DFT results

Tetrakis(tert-butoxo)hafnium adsorbed on a full inhibitor layer of butanal (bound by butanal → C4H7O* + ½ H2; 3.8 per nm²) on bare Ru(0001) (1.57 nm² cell) was studied in rev-vdW-DF2//r²SCAN+rVV10 (remark: not checked against measurements), where its energy change on adsorption of the intact molecule (negative if bound) equals -0.91 eV.
Methoxo(methyl)bis(methylcyclopentadienyl)hafnium adsorbed on a full inhibitor layer of acetic acid (bound by AcOH + NH2* → C2H3O2* + NH3; 4.3 per nm²) on amorphous Si3N4 surface with 4.3 NH2 nm⁻² and 4.3 NH nm⁻² (lateral cell area: 1.16 nm²) was studied in optB88-vdW//r²SCAN+rVV10 (remark: not checked against measurements; one patch of a glass that a learned potential made; the slab has a lower form), where its energy change on adsorption of the intact molecule (negative if bound) equals -1.11 eV.
(cyclopentadienyl)tris(dimethylamido)hafnium adsorbed on a full inhibitor layer of ethanethiol (bound by EtSH + OH* → C2H5S* + H2O; 3.3 per nm²) on amorphous HfO2 with 6.7×10¹⁴ OH/cm² (lateral cell area: 1.19 nm²) was studied in HSE06-D3(BJ)//r²SCAN+rVV10 (remark: not checked against measurements; one patch of a glass that a learned potential made), where its energy change on adsorption of the intact molecule (negative if bound) equals -1.01 eV.
Within optB88-vdW//r²SCAN+rVV10, HfI4 adsorbed on bare tungsten(110) (lateral cell area: 1.13 nm²) (remark: not checked against measurements) is found to have an energy change on adsorption of the intact molecule (negative if bound) of -4.64 eV.
Within r²SCAN+rVV10, bis(ethylcyclopentadienyl)ruthenium adsorbed on a full inhibitor layer of butyltrihydroxysilane (bound by Si(nBu)(OH)3 + H* → SiC4H11O2* + H2O; 2.8 per nm²) on amorphous SiO2 with 4.1×10¹⁴ OH/cm² (lateral cell area: 1.45 nm²) (remark: not checked against measurements; one patch of a glass that a learned potential made; the slab has a lower form) is found to have an energy change on adsorption of the intact molecule (negative if bound) of -0.88 eV.
Within r²SCAN+rVV10, H2O adsorbed on a full inhibitor layer of bis(dimethylamino)dimethylsilane (bound by SiMe2(NMe2)2 + H* → SiC4H12N* + C2H7N; 1.4 per nm²) on Cu2O(100) surface bearing 5.6 bridging OH groups per nm², representing the native oxide of copper (lateral cell area: 1.43 nm²) (remark: this method missed its lab check on layers' densities and losses) is found to have an energy change on adsorption of the intact molecule (negative if bound) of -0.69 eV.
Within HSE06-D3(BJ)//r²SCAN+rVV10, MoO2Br2 adsorbed on a full inhibitor layer of bis(dimethylamino)dimethylsilane (bound by SiMe2(NMe2)2 + H* → SiC4H12N* + C2H7N; 1.8 per nm²), less one molecule per cell, on amorphous Al2O3 with 7.2 OH per nm² (1.11 nm² cell) (remark: not checked against measurements; includes a rearrangement of the surface; one patch of a glass that a learned potential made; the slab has a lower form) is found to have an energy change on adsorption of the intact molecule (negative if bound) of -1.74 eV.
H2 adsorbed on a full inhibitor layer of iodoethane (bound by EtI → C2H5* + I*; 2.7 per nm²) on bare copper(111) (lateral cell area: 1.48 nm²) was studied in r²SCAN+rVV10 (remark: this method missed its lab check on layers' densities and losses), where its energy change on adsorption of the intact molecule (negative if bound) equals -0.04 eV.
Mo(CO)6 adsorbed on a full inhibitor layer of aniline (bound by aniline → C6H6N* + ½ H2; 2.6 per nm²) on bare molybdenum(110) (lateral cell area: 1.54 nm²) was studied in rev-vdW-DF2//r²SCAN+rVV10 (remark: not checked against measurements), where its energy change on adsorption of the intact molecule (negative if bound) equals -0.42 eV.
Within r²SCAN+rVV10, MoCl5 adsorbed on a full inhibitor layer of ethanol (bound by EtOH → C2H5O* + ½ H2; 4.2 per nm²), less one molecule per cell, on bare Pt(111) (1.67 nm² cell) (remark: not checked against measurements) is found to have an energy change on adsorption of the intact molecule (negative if bound) of -1.86 eV.
Tricarbonyl(2,3-dimethylbutadiene)ruthenium adsorbed on amorphous TiO2 with 4.1×10¹⁴ OH/cm² (lateral cell area: 1.46 nm²) was studied in rev-vdW-DF2//r²SCAN+rVV10 (remark: not checked against measurements; one patch of a glass that a learned potential made), where its energy change on adsorption of the intact molecule (negative if bound) equals -0.81 eV.
H2 adsorbed on a full inhibitor layer of acetic acid (bound by AcOH + OH* → C2H3O2* + H2O; 5.7 per nm²) on wurtzite CoO(0001) with 5.7 bridging OH per nm² (a model of native cobalt oxide) (lateral cell area: 1.40 nm²) was studied in rev-vdW-DF2//r²SCAN+rVV10 (remark: r2SCAN+rVV10 missed its lab check on layers' densities and losses; this method nearly closes the oxide's gap), where its energy change on adsorption of the intact molecule (negative if bound) equals -0.08 eV.
Tricarbonyl(trimethylenemethane)ruthenium adsorbed on a full inhibitor layer of butanethiol (bound by BuSH + OH* → C4H9S* + H2O; 3.1 per nm²) on amorphous Ta2O5 with 4.7×10¹⁴ OH/cm² (lateral cell area: 1.27 nm²) was studied in optB88-vdW//r²SCAN+rVV10 (remark: not checked against measurements; one patch of a glass that a learned potential made; the slab has a lower form), where its energy change on adsorption of the intact molecule (negative if bound) equals -0.85 eV.
Within rev-vdW-DF2//r²SCAN+rVV10, tetrakis(dimethylamido)hafnium adsorbed on a full inhibitor layer of bis(dimethylamino)dimethylsilane (bound by SiMe2(NMe2)2 + H* → SiC4H12N* + C2H7N; 2.3 per nm²) on hydroxylated m-ZrO2(-111) with 4.5 × 10¹⁴ bridging OH/cm² (lateral cell area: 1.33 nm²) (remark: not checked against measurements; the reference layer relaxed to a lower form) is found to have an energy change on adsorption of the intact molecule (negative if bound) of -0.47 eV.
Mo(CO)6 adsorbed on clean (001) surface of C54-type TiSi2 (lateral cell area: 1.57 nm²) was studied in RPBE//r²SCAN+rVV10 (remark: not checked against measurements; includes a rearrangement of the surface; the adsorbed molecule has a nearly broken bond; the slab has a lower form), where its energy change on adsorption of the intact molecule (negative if bound) equals -0.71 eV.
MoCl5 adsorbed on a full inhibitor layer of pyridine (bound by pyridine → C5H4N* + ½ H2; 4.5 per nm²) on clean (100) surface of TiN (lateral cell area: 1.78 nm²) was studied in rev-vdW-DF2//r²SCAN+rVV10 (remark: not checked against measurements; its electronic state is in doubt; the adsorbed precursor is ionized, so this holds only at about one per cell), where its energy change on adsorption of the intact molecule (negative if bound) equals -1.96 eV.